{"compound": "chlorine-terminated m-HfO2(-111) with a Cl surface density of 9.2 nm⁻²", "system": "top Hf atom (originally bonded to 4 O and 3 Cl) carrying 1 NH2 (the surface has 1 Cl fewer), surface area of 1.31 nm² per cell", "method": "r²SCAN+rVV10", "remark": "a state may be metastable; includes the strain of a crowded layer", "Hf Bader charge [e]": 2.50, "total Bader charge of the ligands [e]": -0.57, "outward displacement of the Hf atom [angstrom]": 2.53, "shortest bond length between the Hf atom and the surface [angstrom]": 2.39, "remaining surface coordination of the Hf atom, ligands excluded": 4}